DFT results

At the HSE06@PBE level, Mg3Cd2ZnSe6 [P1] (P1 configuration, 60% heteroatomic pairs) shows a theoretical VBM–CBM gap of 2.5 eV.
According to PBE+D3(BJ), HfTaSe4 [C2/m] ((001) in-plane biaxial strain of -3%, no out-of-plane cell relaxation) has a theoretical VBM–CBM gap of 0.0 eV.
At the DFT (PBE) level, CuPt-ordered GaAs0.5Sb0.5 [R3m] (at 4.5 gigapascals) shows a theoretical VBM–CBM gap of 0.0 eV. Experimentally, GaAs0.5Sb0.5 (alloy, F-43m) at ambient pressure has a band gap of 0.81 eV.
According to PW91, Ag5NiSn2 [Pmm2] (+2.4% [001] uniaxial strain, lateral dimensions fixed) has a theoretical VBM–CBM gap of 0.0 eV.
At the HSE03 level, CSi9 [I-4] (strained +4.5% in shear between [100] and [001]) shows a theoretical VBM–CBM gap of 0.8 eV.
At the B3LYP level, tetragonal perovskite potassium niobium oxide shows a theoretical VBM–CBM gap of 3.2 eV.
At the DFT (PBE) level, Ga2Al5As7 [C2] shows a theoretical VBM–CBM gap of 1.5 eV.
At the DFT (PBEsol) level, In2AlP2Sb [Imm2] (-3% biaxial strain in the (001) plane) shows a theoretical VBM–CBM gap of 0.3 eV.
According to DFT (PBEsol), TiNbO4 [I-4m2] (strained +2.25% in shear between [100] and [001]) has a theoretical VBM–CBM gap of 0.0 eV.
At the DFT (PBE) level, WMo3SeTe7 [P3m1] (+1.5% uniaxial strain along [11-20]) shows a theoretical VBM–CBM gap of 0.4 eV.
According to HSE06@PBE, a freestanding sheet of Mo3S4Se2 (strained -1% along both in-plane axes) has a theoretical VBM–CBM gap of 2.3 eV.
According to HSE06@PBE, CuPt-ordered Ga0.5Al0.5As (+1.5% [1-100] uniaxial strain) has a theoretical VBM–CBM gap of 1.2 eV.
At the DFT (PBE) level, iron(III) antimonate (FeSbO4) [F222] shows a theoretical VBM–CBM gap of 1.4 eV.
At the DFT (PBE) level, Ag10Cu2Sn3Sb [Pm] (+1.6% uniaxial strain along [010]) shows a theoretical VBM–CBM gap of 0.0 eV.
According to rev-vdW-DF2, AgCuIn [Cm] (ε_biax = +3% in the (001) plane) has a theoretical VBM–CBM gap of 0.0 eV.
According to HSE03, ordered CsNiCl1.5I1.5 [Cm] (ferromagnetic (001) sheets with alternating magnetization) has a theoretical VBM–CBM gap of 2.8 eV.
At the GW (G0W0@PBE) level, ordered Sn0.5Ge0.5S0.25Se0.75 [Pm] (at 1.5 gigapascals) shows a theoretical VBM–CBM gap of 0.6 eV.
According to GW (G0W0@PBE), Ga2AlBN4 [Pm] has a theoretical VBM–CBM gap of 3.9 eV.
At the DFT (PBEsol) level, Fe3Pd [Pm-3m] (remark: not the ground state) shows a theoretical VBM–CBM gap of 0.0 eV.
At the PBE0@PBE level, SnSi2O6 [C2] (at 4 gigapascals) shows a theoretical VBM–CBM gap of 6.1 eV.
At the HSE06@PBE level, Al3B5N8 [Pmm2] (at 3 gigapascals) shows a theoretical VBM–CBM gap of 4.9 eV.
At the HSE06@PBE level, GaBP2 [R3m] shows a theoretical VBM–CBM gap of 1.2 eV.
At the DFT (PBE) level, CoPt2Al2 [Imm2] (lattice parameters set to CoNi2Al2 values) shows a theoretical VBM–CBM gap of 0.0 eV.
At the HSE06@PBE level, Ba2PbSn3O9 [P4/mmm] shows a theoretical VBM–CBM gap of 2.7 eV.